DFT results

Pt2Co3Ni2Al7 (P2/m) / r²SCAN+SOC / D(E) averaged from about 0.4 eV below to about 0.4 eV above E_F: 0.273 states/eV per atom / largest on-site spin moment: 1.183 μB / magnitude of the largest atomic orbital magnetic moment: 0.032 μB
VBr2I (Cmcm, #63), S_Br, substituted fraction x = 1/16 / HISS / total spin moment m_s of the cell: 15 μB / largest on-site spin moment: 1.940 μB
In4Au3CuZr4 (P-43m, #215) / HSE06 / computed band gap: 0.19 eV
CrLiGe2O6 (C2/c, #15), (010) surface, 8.5 Å thick / r2SCAN / E_vac − E_VBM: 5.46 eV
Y8P3Se4S (R-3m, #166) / r2SCAN / D(E) averaged from about 0.4 eV below to about 0.4 eV above E_F: 0.335 states/eV per atom
La4PS3 (I4/mmm, #139) / HSE06 / enthalpy of formation: -2.26 eV atom⁻¹
HgAlSCl (P3m1), (11-20) surface, 3.6 Å film / GW (G0W0 from r²SCAN) / computed band gap: 6.16 eV
BiCsN (C2/m, #12), (010) surface, 8.1 Å thick / vdW-DF3-opt2 (remark: doubtful: it includes the strain energy of another functional's geometry) / surface energy γ: 0.26 J/m²
In7Te (Fm-3m, #225), neutral In_i, 32-atom supercell, Te-rich conditions / r²SCAN+SOC (remark: doubtful: it includes the strain energy of another functional's geometry) / defect formation energy: 0.53 eV
B1 ScS, Ta_Sc, substituted fraction x = 1/16 / PBEsol / substitutional energy: 3.36 eV
Ca3Mg3In2 (P-62m), (10-10) surface, 20.8 Å film / r2SCAN / mean NN distance: 3.152 angstrom / film thickness (nucleus to nucleus): 19.56 angstrom / shortest nearest-neighbor distance: 3.058 angstrom
Sr3Pd4Bi2Sb2 (P-3m1) / MS-PBEl / D(E) averaged from about 0.4 eV below to about 0.4 eV above E_F: 0.338 states/eV per atom
GaMn2W (P4/mmm, #123), (110) surface, 6.3 Å thick / r2SCAN (remark: doubtful) / surface energy γ: 1.90 J/m²
2H-SnS2 (P-3m1, #164), Li_Sn, substituted fraction x = 1/9 / optB88-vdW (remark: doubtful: it includes the strain energy of another functional's geometry) / substitutional energy: 1.86 eV
LaCoBC (P4/nmm), (100) surface, 9.3 Å film / HISS (remark: doubtful) / work function φ: 2.83 eV
chalcopyrite MgGeAs2, Co_Ge, substituted fraction x = 1/10 / PBEsol+DMFT / largest lasting magnetic moment of any d shell in the paramagnetic regime: 0.876 μB / maximum short-time (τ = 0) d-shell moment: 1.631 μB
Si4CSnGe2 (Cm) / MACE-MPA-0 (machine-learned potential) / polycrystalline transverse sound velocity: 2.833 km s⁻¹ / θ_D from elastic constants: 348.1 K
Cd4SSe2Te (Pma2), Bi substituting for Cd (next to 1 S, 1 Se and 2 Te), 1 in 16 / HSE06 / substitutional energy: 2.45 eV
ordered TiNiCuIn0.5Al0.5 (P-4m2, #115), neutral Cu_Ti (14-fold site), 32-site supercell / r²SCAN+rVV10 / D(E) averaged from about 0.4 eV below to about 0.4 eV above E_F: 0.483 states/eV per atom
Bi2AuCuTe6 (Cm, #8) / HSE06 / ΔE_mix vs. Cmc21 CuBiTe3 and Cmc21 AuBiTe3: 1.288 meV/atom
MnCo3Ni6 (P21/m) / r2SCAN / calculated density: 8.904 g/cm3 / mean NN distance: 2.444 angstrom / cell length a: 7.871 angstrom / cell length b: 3.490 angstrom / c lattice constant: 7.928 angstrom / conventional-cell β: 90.55 degrees
Ga3In2NiY3 (P31m, #157), Zn_Ga, substituted fraction x = 1/9 / LDA / D(E) averaged from about 0.4 eV below to about 0.4 eV above E_F: 0.419 states/eV per atom
ordered Cs0.5Rb0.5HCl2 (I422, #97) / PET-MAD-S 1.6 (machine-learned potential) (remark: without LO-TO splitting) / highest Γ-point phonon frequency: 828 cm⁻¹
AgNiPt4 (P4/mmm, #123), (110) surface, 3.9 Å thick / LDA / work function φ: 5.58 eV
NiCo2Ru (P-6m2, #187), (11-20) surface, 5.1 Å thick / PBEsol / surface energy γ: 2.99 J/m²
V4AlSe8 (F-43m), Ti substituting for V, 1 in 8 / r2SCAN (remark: doubtful: the reference from which the result counts may be unsound) / relative change in volume per atom: 2.432 %
Sr3As2 (Immm, #71), (100) surface, 11.4 Å thick / r²SCAN+SOC (remark: doubtful: it includes the strain energy of another functional's geometry) / surface energy γ: 0.78 J/m²
Al4InAg3La2 (P-4m2, #115) / r2SCAN / D(E) averaged from about 0.4 eV below to about 0.4 eV above E_F: 0.430 states/eV per atom
CsBH4 (F-43m, #216) / HSE06 / volume per atom: 16.8 Å³/atom
Hf3B2Bi (P63/mmc), neutral B vacancy, 36-atom cell, from the pure elements / PET-MAD-S 1.6 (machine-learned potential) / defect formation energy: 1.72 eV
V2Al2O7 (C2/c, #15), (001) surface, 14.5 Å thick / PBEsol / surface energy γ: 1.26 J/m²
FeCo2Ga (Fm-3m), Cr substituting for Fe, 12.5% Cr / PBEsol+DMFT / largest lasting magnetic moment of any d shell in the paramagnetic regime: 2.566 μB / maximum short-time (τ = 0) d-shell moment: 3.020 μB